{"compound": "β-silicon nitride", "space_group": "P6_3/m, #176", "system": "(V_N + H_i) complex, charge -1, spin 1/2, on the N site with 3 Si at a mean 1.74 Å, about C1 symmetry, nucleus: Si with 1 H at 1.71 Å and 3 N at 1.77 to 1.81 Å, 2.93 Å from the atom with the most spin", "method": "PBEsol on HSE06 geometries", "remark": "this charge is never the stable one", "Voronoi atomic spin population ρ [electrons]": 0.149}
{"compound": "reaction [MoO2(HPO4)(OH)(H2O)2]⁻ + H3PO4 ⇌ [MoO2(H2PO4)2(OH)(H2O)]⁻ + H2O in aqueous solution", "system": "ligand, in any protonation state: phosphate", "method": "r2SCAN-D4/SMD//B3LYP-D4 with 12 explicit outer waters", "remark": "not checked against measurements, and ωB97M-V/SMD's mean absolute error on binding constants is 1.8 log units", "log K at 25 °C": -3.4}
{"compound": "tetragonal polymorph of HfO2 (P42/nmc)", "system": "epitaxially strained to the (101) plane of the polar phase at 0% biaxial strain, in its own lowest-energy orientation", "method": "r2SCAN+rVV10", "density (ρ) [g/cc]": 10.630, "effective infrared-active mode frequency [1/cm]": 153}
{"compound": "gas-phase reaction NbCl5 + SiH4 → NbHCl4 + SiH3Cl", "method": "CCSD(T)//PBE0-D3(BJ)", "remark": "not checked against measurements", "heat of reaction at 298 K (ΔH, negative if exothermic) [kJ mol⁻¹]": 16.1}
{"compound": "Fe + Mo system (two neutral atoms in free space)", "system": "energetically most favorable electronic state identified", "method": "scalar-relativistic r2SCAN", "excitation energy from the lowest to the next electron configuration found at 0.5 Å [eV]": 0.19, "excitation energy from the lowest to the next electron configuration found at 0.6 Å [eV]": 0.45, "excitation energy from the lowest to the next electron configuration found at 0.7 Å [eV]": 0.09, "excitation energy from the lowest to the next electron configuration found at 0.8 Å [eV]": 0.40, "excitation energy from the lowest to the next electron configuration found at 0.9 Å [eV]": 0.22, "excitation energy from the lowest to the next electron configuration found at 1.1 Å [eV]": 0.02}
{"compound": "otherwise H-covered 4H-SiC(0001)", "system": "reaction PH2* → PH* + H* (decomposition of an adsorbed fragment; the group's H moves to a surface Si atom that is two bonds from its site) at two neighbouring top atoms (Si-PH2 and bare Si), 0.98 nm² cell", "method": "ωB97M-V//r2SCAN+rVV10", "remark": "r2SCAN+rVV10 missed its lab check on barriers", "E_act [eV]": 0.52, "backward reaction barrier [eV]": 0.95}
{"compound": "H2O on Rh(211)", "method": "detailed balance with unit sticking on optB88-vdW//rev-vdW-DF2", "remark": "the same calculation in rev-vdW-DF2 missed its lab check on binding energies", "log₁₀ of the desorption rate coefficient in s⁻¹ at 200 °C": 8.3, "log₁₀ of the desorption rate coefficient in s⁻¹ at 300 °C": 9.3, "log₁₀ of the desorption rate coefficient in s⁻¹ at 400 °C": 10.0}
{"compound": "Mo3Si(110) slab with one Zn atom substituted at the Mo site 4.1 Å below its Si-terminated surface", "method": "rev-vdW-DF2", "remark": "this method missed its lab check on pure metals", "reaction energy ΔE for host + Zn(s) → Zn-substituted host + Mo(s) [eV]": 1.67}
{"compound": "amorphous SiO2 with 4.1 OH per nm²", "system": "reaction O-H* + Ru(tmm)(CO)3 → O-Ru(CO)3(tmm·H)* (Ru(tmm)(CO)3 = tricarbonyl(trimethylenemethane)ruthenium), 1.45 nm² cell, gas at 10 Pa", "method": "transition-state theory on ωB97M-V//r2SCAN+rVV10", "remark": "r2SCAN+rVV10 missed its lab check on sticking probabilities; one patch of a glass that a learned potential made; the reference surface relaxed to a lower form; the slab has a lower form", "Arrhenius activation energy of the reaction from the adsorbed state at 250 °C [eV]": 0.90, "lg(k/s⁻¹) for the reaction starting from the adsorbed state, 250 °C": 3.3, "lg(k_rev/s⁻¹), T = 250 °C": 0.9, "log10 of forward reaction events per site per second at 250 °C, disregarding the reverse reaction": -2.7}
{"compound": "polar Pca2₁ Hf0.5Zr0.5O2 with cation-site Gd and anion-site F fractions of 3.12% and 1.56% respectively", "system": "0 GPa, Zr16Hf15GdO63F quasirandom supercell, single configuration, single domain, 1-axis on the long axis, 3-axis on the polarization vector as defined from cubic fluorite", "method": "r²SCAN", "remark": "not checked against measurements", "stiffness tensor element c11 [GPa]": 362, "stiffness tensor element c22 [GPa]": 395, "stiffness tensor element c33 [GPa]": 387, "stiffness tensor element c23 [GPa]": 129, "stiffness tensor element c13 [GPa]": 106, "stiffness tensor element c12 [GPa]": 140}
{"compound": "ceria (cerium dioxide)", "space_group": "Fm-3m, #225", "system": "N_O center", "method": "HSE", "remark": "r2SCAN misplaces the host's 4f levels; the host's gap may be too narrow; not checked against measurements", "(+4/+2) defect level above the top of the valence band [eV]": 1.66, "(+4/+2) defect level below the bottom of the conduction band [eV]": 1.97}
{"compound": "gas-phase reaction BCl(NMe2)2 → B(NMe2)2 + Cl", "method": "a collision-limit estimate on PBE0-D3(BJ)", "remark": "not checked against measurements", "log10 of the upper limit to the high-pressure-limit rate constant (s⁻¹) at 200 °C": -37.6, "log10 of the upper limit to the high-pressure-limit rate constant (s⁻¹) at 300 °C": -28.0, "log10 of the upper limit to the high-pressure-limit rate constant (s⁻¹) at 400 °C": -21.3}
{"compound": "SiMe3(NHSiMe3) adsorbed on a free monolayer of MoS2", "system": "associative (non-dissociative) adsorption at 0.72 nm⁻²", "method": "r2SCAN+rVV10", "Bader charge on the adsorbate (net, positive for electron loss) [e]": 0.00, "adsorption-induced vacuum level shift [eV]": 0.02}
{"compound": "wz-GaN:Zn,Ti with 8.33% Zn and 8.33% Ti as percentages of all cation sites", "system": "(0001) film, in-plane biaxial strain 0%, a single quasi-random Ga40Zn4Ti4N48 configuration", "method": "r²SCAN", "remark": "not checked against measurements", "electromechanical coupling factor kt² [%]": 1.7}
{"compound": "H-capped silicon (100)-(2×1) surface, one H on each atom of the dimers", "system": "reaction Si-H* + Ru(dmbd)(CO)3 → Si-Ru(CO)3(dmbd·H)* (Ru(dmbd)(CO)3 = tricarbonyl(2,3-dimethylbutadiene)ruthenium), 1.18 nm² periodic slab, gas held at 10 Pa", "method": "transition-state theory on HSE06-D3(BJ)//r2SCAN+rVV10", "remark": "r2SCAN+rVV10 missed its lab check on sticking probabilities; the product can fall back, so it assumes a further step that takes 1 s; the saddle may be that of another motion", "log10(net TOF / s⁻¹) at 150 °C, without competing reactions": -11.2, "log10(net TOF / s⁻¹) at 250 °C, without competing reactions": -9.9, "log10(net TOF / s⁻¹) at 350 °C, without competing reactions": -10.4, "log10(net TOF / s⁻¹) at 450 °C, without competing reactions": -10.8}
{"compound": "reaction of MoO2F2 with N2H4 to form MoO2(NH2NH)F and HF in the gas phase", "method": "ωB97M-V//ωB97X-D3(BJ)", "Eckart tunneling coefficient of the highest-lying transition state at 100 °C": 1, "Eckart tunneling coefficient of the highest-lying transition state at 200 °C": 1, "Eckart tunneling coefficient of the highest-lying transition state at 300 °C": 1, "Eckart tunneling coefficient of the highest-lying transition state at 400 °C": 1}
{"compound": "the gas-phase dissociation SiI⁺ → Si + I⁺", "method": "ωB97M-V//ωB97X-D3(BJ)", "remark": "not checked against measurements", "energy change on dissociation at 0 K [eV]": 6.23}
{"compound": "fluorite-type nickel disilicide", "system": "Y_Ni center", "method": "GGA-PBEsol", "remark": "not checked against measurements", "defect relaxation volume [Å3]": 20.6, "biaxial strain coefficient of the formation energy, (001) plane, tensile strain positive [meV/%]": -118, "∂E_form/∂ε for [100] uniaxial loading with free lateral relaxation, tensile strain positive [meV/%]": -34}
{"compound": "NbP", "space_group": "I41md", "system": "free-standing 1.21 nm diameter [100] nanowire, 24 atoms per repeat, as Nb12P12", "method": "RPBE on rescaled r2SCAN geometries", "remark": "this method missed its lab check on elements' work functions", "WF [eV]": 4.08}
{"compound": "H-covered GaN(0001)", "system": "reaction Al(CH3)3(g) + H* → Al(CH3)2* + CH4(g) (exchange with a surface group; the molecule's C atom bonds to the surface group's H atom, and the rest of the molecule stays on the surface) at a surface Ga atom, H on three top atoms in four, 1.05 nm² cell", "method": "r2SCAN+rVV10", "remark": "not checked against measurements; other bonds change too", "activation barrier from the start of the path [eV]": 1.79, "transition-state energy relative to the separated reactants [eV]": 0.34, "backward barrier from the adsorbed products [eV]": 2.07}
{"compound": "In2O3 (Ia-3) with Si on 3.12% of the In sites (9.5×10²⁰ cm⁻³)", "system": "periodic array of neutral dopants, site beside 6 O, at the undoped r2SCAN lattice, site symmetry -3, no spin-orbit coupling", "method": "LAK on r2SCAN geometries", "remark": "the same calculation in HSE06 missed its lab check; another form is close in energy, and other methods may prefer it", "Moss–Burstein shift from rigid-band filling of the pure host to the same electron concentration [eV]": 1.184, "electron effective mass from the plasma frequency (undoped host, rigid bands, same n) [mₑ]": 0.392, "bare plasma energy for the same number of electrons in the rigid bands of the undoped host [eV]": 1.83}
{"compound": "bare Cu(111)", "system": "reaction [C6H12S]H* + RuO4 → [C6H12S]ORuO2(OH)* at a full inhibitor layer of hexanethiol (bound by HexSH → C6H13S* + ½ H2; 6.1 per nm²), 1.48 nm² cell", "method": "r2SCAN+rVV10", "transition-state H–O distance (reacting atoms) [Å]": 1.19, "transition-state C–O distance (reacting atoms) [Å]": 2.55, "transition-state C–H distance (reacting atoms) [Å]": 1.35}
{"compound": "amorphous indium gallium zinc oxide with an atomic ratio of In:Ga:Zn = 1:1:4", "system": "O vacancy (charge +1; the missing O was bonded to 1 In, 1 Ga and 1 Zn; nearest metals Ga at 1.7 Å, In at 2.1 Å, Zn at 2.4 Å, In at 3.5 Å and In at 3.5 Å)", "method": "r²SCAN", "remark": "not checked against measurements; a learned potential made the glass; it may ionize in a larger cell; this form is never the stable one in HSE06", "second-moment width √M2 of the full In, Ga and H ESR hyperfine envelope [mT]": 93.3, "overall ESR hyperfine broadening from In, Ga and H nuclei (standard deviation σ, single dominant nucleus excluded) [mT]": 64.4, "spin participation ratio (as a fraction of a cell of about 160 atoms)": 0.055}
{"compound": "AlMe3 adsorbed on bare GaAs(110)", "system": "associative (non-dissociative) adsorption at 0.74 nm⁻²", "method": "r2SCAN+rVV10", "deformation energy of the surface [eV]": 0.58, "adsorbate deformation energy [eV]": 2.40, "interaction energy of the deformed adsorbate and surface [eV]": -4.21, "nonlocal vdW term of the adsorption energy [eV]": -0.36}
{"compound": "atomistic model 3 of SiO2 on the (001) surface of silicon", "system": "Si atom (bonded to 4 O at 1.61 to 1.62 Å; 5.8 Å into the amorphous SiO2 from the interface) in a stack", "method": "PBEsol ΔSCF on HSE06 geometries", "remark": "atoms' shifts narrowly missed their lab check; one small model of the interface; the frozen core made Si's shifts 12% too large in test molecules; includes this model's interface dipole", "ΔBE(Si 2p) vs. the mean in the Si interior [eV]": 3.87, "Si 2p binding energy shift without final-state screening, measured from the average line inside the silicon [eV]": 1.51, "final-state contribution to the Si 2p core-level shift relative to the mean line inside the silicon [eV]": 2.36}
{"compound": "hydroxylated α-Al2O3(0001) (15.3 bridging OH/nm²)", "system": "surface O atom (bonded to H and 2 Al, and to In of the adsorbate; donating 2 H bonds to O; 0.1 Å above the adsorbate-free surface's top heavy atom) beside intact adsorbed InEt3, adsorbate coverage of 0.73 per nm²", "method": "r2SCAN+rVV10", "oxygen–hydrogen bond length [Å]": 0.98, "smallest bonded O–Al distance [Å]": 1.86, "length of the longest oxygen–aluminum bond [Å]": 2.03, "O–In bond length to the adsorbate [Å]": 2.34, "minimum hydrogen–acceptor distance in hydrogen bonds donated to oxygen [Å]": 2.04}
{"compound": "polar orthorhombic (Pca21) HfO2 with Sr on 3.12% of the cation sites and compensating vacancies on 1.56% of the O sites", "system": "(001) film at -3% biaxial strain, one quasi-random Hf31SrO63 cell, single domain, axis 1 the long one and 3 along the polarization as counted from fluorite", "method": "GGA-PBEsol", "remark": "not checked against measurements; functionals disagree widely", "effective piezoelectric coefficient d33,f of a clamped film along the film normal [pm/V]": -1.30}
{"compound": "amorphous indium gallium zinc oxide with an atomic ratio of In:Ga:Zn = 2:1:3", "system": "In atom (bonded to 6 O at 2.03 to 2.37 Å), quenched, defect-free, sample ID 2", "method": "LAK on r2SCAN geometries", "remark": "such values missed their lab check, which had only other elements; a learned potential made the glass", "C_Q(¹¹⁵In) [MHz]": -307}
{"compound": "gaseous NiCl2", "system": "name: nickel dichloride", "method": "r2SCAN-D4//ωB97X-D3(BJ)", "remark": "not checked against measurements; a ground state's spin is unsure", "adiabatic ionization energy (AIE) [eV]": 11.34}
{"compound": "breakdown of CH3CC already adsorbed on iridium (111) into CH3C* and adsorbed C", "method": "rev-vdW-DF2", "remark": "this method missed its lab check; the saddle has no imaginary mode on a rigid slab; the barrier may be too low, as DFT didn't follow the whole path", "barrier height from the adsorbed reactant to the transition state [eV]": 0.71}
{"compound": "P substituting for Co at the coincidence interface of Si-terminated CoSi2(111) with Ta-terminated WC-type TaN(0001)", "system": "1 solute per 0.86 nm², 7:12 surface unit cell match, twist angle 10.9°, TaN strain -2.2% and -2.2%", "method": "RPBE", "remark": "the same calculation in r2SCAN missed its lab check; an idealized interface, with no sites tried inside the TaN; the conductor would break within itself first", "Rice-Wang change in work of separation per solute atom, solute on the CoSi2 fracture surface (negative if embrittling) [eV]": -1.16}
{"compound": "wz-AlN:Mg,Ta with 16.7% Mg and 8.33% Ta as percentages of all cation sites", "system": "(0001) film, in-plane biaxial strain -1%, a single quasi-random Al36Mg8Ta4N48 configuration", "method": "r²SCAN", "remark": "not checked against measurements", "c-axis longitudinal speed of sound under open-circuit conditions [km/s]": 9.13}